With r2SCAN+rVV10, we obtain for FrPo2Sc (P63/mmc, No. 194) a mean Bader basin volume V_Bader of Fr of 43.5 Å^3, a mean Bader basin volume V_Bader of Sc of 12.9 Å^3 and a mean Bader basin volume V_Bader of Po of 49.4 Å^3.
Calculations on C12H12CdCl2N2 (C2/c, No. 15) with r2SCAN+rVV10 yield a mean Bader basin volume V_Bader of N of 13.9 Å^3, a mean Bader basin volume V_Bader of H of 6.6 Å^3, a mean Bader basin volume V_Bader of Cd of 16.0 Å^3, a mean Bader basin volume V_Bader of C of 9.7 Å^3 and a mean Bader basin volume V_Bader of Cl of 32.8 Å^3.
Calculations on La5S2Te5 (C2/m, No. 12) with r2SCAN+rVV10 yield a mean Bader basin volume V_Bader of La of 23.4 Å^3, a mean Bader basin volume V_Bader of Te of 43.1 Å^3 and a mean Bader basin volume V_Bader of S of 33.1 Å^3.
Calculations on O4PdSr2 (Pbam, No. 55) with r²SCAN yield a mean Bader basin volume V_Bader of Sr of 16.4 Å^3, a mean Bader basin volume V_Bader of Pd of 12.3 Å^3 and a mean Bader basin volume V_Bader of O of 13.5 Å^3.
Calculations on In6Pd6Sr (Immm, No. 71) with r²SCAN yield a mean Bader basin volume V_Bader of Sr of 18.1 Å^3, a mean Bader basin volume V_Bader of Pd of 19.3 Å^3 and a mean Bader basin volume V_Bader of In of 19.8 Å^3.
With r²SCAN, we obtain for AgAuGaZn (F-43m, No. 216) a mean Bader basin volume V_Bader of Ag of 17.0 Å^3, a mean Bader basin volume V_Bader of Au of 21.2 Å^3, a mean Bader basin volume V_Bader of Zn of 12.3 Å^3 and a mean Bader basin volume V_Bader of Ga of 13.9 Å^3.
With r²SCAN, we obtain for GaLi2Pd (F-43m, No. 216) a mean Bader basin volume V_Bader of Li of 3.4 Å^3, a mean Bader basin volume V_Bader of Pd of 27.5 Å^3 and a mean Bader basin volume V_Bader of Ga of 20.9 Å^3.
Calculations on AgSe6Sn3 (R3, No. 146) with r2SCAN+rVV10 yield a mean Bader basin volume V_Bader of Ag of 23.2 Å^3, a mean Bader basin volume V_Bader of Sn of 18.6 Å^3 and a mean Bader basin volume V_Bader of Se of 29.9 Å^3.
Calculations on Sb2(SO4)3 (antimony trisulfate) (P21/c, No. 14) with r²SCAN yield a mean Bader basin volume V_Bader of Sb of 17.1 Å^3, a mean Bader basin volume V_Bader of S of 3.5 Å^3 and a mean Bader basin volume V_Bader of O of 15.1 Å^3.
With r²SCAN, we obtain for AlMgPtRu (F-43m, No. 216) a mean Bader basin volume V_Bader of Mg of 4.7 Å^3, a mean Bader basin volume V_Bader of Ru of 21.3 Å^3, a mean Bader basin volume V_Bader of Pt of 25.0 Å^3 and a mean Bader basin volume V_Bader of Al of 5.5 Å^3.
Calculations on GdNiO3Rb (Cmcm, No. 63) with r2SCAN+U yield a mean Bader basin volume V_Bader of Rb of 26.6 Å^3, a mean Bader basin volume V_Bader of Gd of 14.8 Å^3, a mean Bader basin volume V_Bader of Ni of 11.2 Å^3 and a mean Bader basin volume V_Bader of O of 17.2 Å^3.
With r²SCAN, we obtain for VMoPt4 (Pmmm) a mean Bader basin volume V_Bader of V of 9.5 Å^3, a mean Bader basin volume V_Bader of Mo of 12.4 Å^3 and a mean Bader basin volume V_Bader of Pt of 16.8 Å^3.
With r²SCAN, we obtain for CaSnN2 (I-42d) a mean Bader basin volume V_Bader of Ca of 13.1 Å^3, a mean Bader basin volume V_Bader of Sn of 14.5 Å^3 and a mean Bader basin volume V_Bader of N of 17.7 Å^3.
With r2SCAN+rVV10, we obtain for Ta2TeSe8 (I422) a mean Bader basin volume V_Bader of Ta of 12.9 Å^3, a mean Bader basin volume V_Bader of Te of 36.9 Å^3 and a mean Bader basin volume V_Bader of Se of 27.8 Å^3.
With r²SCAN, we obtain for CrPt2Ta (P4/mmm, No. 123) a mean Bader basin volume V_Bader of Ta of 13.0 Å^3, a mean Bader basin volume V_Bader of Cr of 10.4 Å^3 and a mean Bader basin volume V_Bader of Pt of 18.5 Å^3.
Calculations on Au5Pd2V (Pbam, No. 55) with r²SCAN yield a mean Bader basin volume V_Bader of V of 10.5 Å^3, a mean Bader basin volume V_Bader of Pd of 15.8 Å^3 and a mean Bader basin volume V_Bader of Au of 18.0 Å^3.